Simulation summary

Formula  System  Theory  Remark  Result
Al(CH3CH(CH2)CH3)3 adsorbed on Al-terminated Al3Ta(110)  -  r2SCAN+rVV10//rev-vdW-DF2  the same calculation in rev-vdW-DF2 missed its lab check; some starts fell apart, so it may be short-lived  adsorption energy (negative if bound) -1.31 eV; formation energy (against Al(s), CH4(g) and H2(g)) 7.46 eV
atomic Cl adsorbed on Ni/Si-terminated NiSi(111) precovered with 2.6 Si per nm²  1.16 nm² cell  rev-vdW-DF2  this method missed its lab check on clean surfaces  adsorption energy (negative if bound) -3.51 eV; change in adsorption energy from the clean surface (positive if weaker) 0.33 eV
HBr/α-MoO₃(010) (clean surface)  associative (non-dissociative) adsorption at 0.77 nm⁻²  HSE06-D3//r2SCAN+rVV10  not checked against measurements  adsorption energy (negative if bound) -0.21 eV
PH₃(ads) on freestanding ML-MoS₂  associative (non-dissociative) adsorption at 0.72 nm⁻²  RPA+rSE@PBEsol//r2SCAN+rVV10  not checked against measurements  adsorption energy (negative if bound) -0.17 eV
HF on alpha-cristobalite SiO₂(101) bearing 4.9 surface OCH₃ groups per nm²  associative (non-dissociative) adsorption at 0.61 nm⁻²  HSE06-D3//r2SCAN+rVV10  not checked against measurements  adsorption energy (negative if bound) -0.48 eV
Al(C2H5)Cl2 adsorbed on Al-terminated Al3Ti(110)  -  optB88-vdW//rev-vdW-DF2  the same calculation in rev-vdW-DF2 missed its lab check  adsorption energy (negative if bound) -1.83 eV; formation energy (against Al(s), CH4(g), HCl(g) and H2(g)) -2.84 eV
CH₃CHCH₂ on Si-terminated tetragonal WSi₂(112)  -  rev-vdW-DF2  this method missed its lab check  adsorption energy (negative if bound) -1.34 eV; formation energy (against CH4(g) and H2(g)) 1.49 eV
NbCl₅/Si(100)-(2×1)-Cl (one Cl bonded to each dimer atom)  associative (non-dissociative) adsorption at 0.85 nm⁻²  ωB97M-V//r2SCAN+rVV10  not checked against measurements  adsorption energy (negative if bound) -0.46 eV
H₂ on N(CH₃)₂-covered, Al-terminated θ-CuAl₂(001) (N(CH₃)₂ coverage 4.8 nm⁻²)  in-plane cell area 1.46 nm²  optB88-vdW//rev-vdW-DF2  the same calculation in rev-vdW-DF2 missed its lab check on clean surfaces; the surface itself rearranges; the search may have missed a lower arrangement of the layer  adsorption energy (negative if bound) -0.08 eV; change in adsorption energy from the clean surface (positive if weaker) -0.02 eV
3-hexyne adsorbed on β-Si3N4(0001) with 6.0 NH2 and 6.0 NH per nm²  associative (non-dissociative) adsorption at 0.67 nm⁻²  r2SCAN+rVV10  not checked against measurements  adsorption energy (negative if bound) -0.53 eV
SiH3(NEt2) adsorbed on hydroxylated α-Al2O3(0001), with 15.3 bridging OH per nm²  associative (non-dissociative) adsorption at 0.73 nm⁻²  HSE06-D3//r2SCAN+rVV10  not checked against measurements  adsorption energy (negative if bound) -0.82 eV
aniline adsorbed on hydroxylated monoclinic HfO2(001), with 7.6 bridging OH per nm²  associative (non-dissociative) adsorption at 0.95 nm⁻²  ωB97M-V//r2SCAN+rVV10  not checked against measurements  adsorption energy (negative if bound) -1.35 eV
atomic F adsorbed on GaN(0001), with H on three in four of the top Ga atoms  at an adsorbate coverage of 0.95 per square nanometre  r2SCAN+rVV10  not checked against measurements; a self-trapped state could be lower; the gap nearly closes, so it's sensitive to the cell and method; the slab has an unscreened polarization field; at best metastable, as a reacted form is lower in r2SCAN+rVV10  adsorption energy (negative if bound) -3.03 eV; adsorption energy (against half a free F2 molecule) -2.17 eV
AlCl₃ on the bare In₂O₃(111) surface, bixbyite structure  associative (non-dissociative) adsorption at 0.56 nm⁻²  RPA+rSE@PBEsol//r2SCAN+rVV10  not checked against measurements; counts from the monomer, though the vapour can be largely dimers  adsorption energy (negative if bound) -3.08 eV
NF₃ adsorbed on NH₂/NH₃-terminated AlN(0001), 3 NH₂ and 1 NH₃ per 4 top Al atoms  associative (non-dissociative) adsorption at 1.00 nm⁻²  r2SCAN+rVV10  not checked against measurements; the slab has an unscreened polarization field  adsorption energy (negative if bound) -0.20 eV
HBr adsorbate on a clean TiSi₂(001) substrate (C54 phase)  associative (non-dissociative) adsorption at 0.64 nm⁻²  RPBE  not checked against measurements; the thin slab distorts; the surface is metastable, as it has a lower form; at best metastable, as a reacted form is lower in r2SCAN+rVV10  adsorption energy (negative if bound) -0.15 eV